First-principles data

At the r2SCAN level, the Ca(Sr) defect in SrPd₂InSi [P4/nmm] (x_Ca = 25%) shows a D(E) averaged from about 0.4 eV below to about 0.4 eV above EF of 0.493 states/eV per atom.

According to PBEsol, the neutral V(Al) defect (site 1 of 3) in TiAl₅ [Cmmm] (supercell size: 36 atoms) has a D(E) averaged from about 0.4 eV below to about 0.4 eV above EF of 0.569 states/eV per atom.

At the HISS level, a neutral Ca vacancy in Ca2Rh3As [R-3m] (24-atom cell) shows a D(E) averaged from about 0.4 eV below to about 0.4 eV above EF of 0.355 states/eV per atom.

According to LDA, W2Mo2NbCrC6 [Cm] has a D(E) averaged from about 0.4 eV below to about 0.4 eV above EF of 0.356 states/eV per atom.